Calculations on GaAlN2 (P3m1) (P3m1 order with 50% unlike pairs) with LDA (remark: doubtful: it includes the strain energy of another functional's geometry) yield an energy relative to the P3m1 order with 33% unlike pairs of 0.292 meV/atom.